## WSeF4 (No. 107)
r2SCAN+D4 results
total magnetic moment per atom: 0.0 μB per atom

## Ni2Ir2Be3B (No. 65)
GGA-PBE results
total magnetic moment per atom: 0.0 μB per atom

## TaMnCo2Sb2 (I-42d)
GGA-PBE results
total magnetic moment per atom: 0.7 μB per atom

## MgAl2CS2 (No. 164)
GGA-PBE results
total magnetic moment per atom: 0.0 μB per atom

## SrCu2O2 (No. 141)
r²SCAN results
total magnetic moment per atom: 0.0 μB per atom

## Pb2MnVO6 (No. 8)
r2SCAN+U+rVV10 results
total magnetic moment per atom: 0.0 μB per atom

## CsFeO2 (No. 19)
r2SCAN+rVV10 results
total magnetic moment per atom: 0.0 μB per atom

## CuFeCl4 (No. 82)
r²SCAN results
total magnetic moment per atom: 0.0 μB per atom

## K2UTcO6 (No. 123)
r²SCAN results
total magnetic moment per atom: 0.0 μB per atom

## alpha-iron(II) orthosilicate
r2SCAN+U results
total magnetic moment per atom: 0.0 μB per atom

## gadolinium oxycarbodiimide (No. 164)
GGA-PBE results
total magnetic moment per atom: 0.0 μB per atom

## Ti4VW4 (No. 139)
r²SCAN results
total magnetic moment per atom: 0.0 μB per atom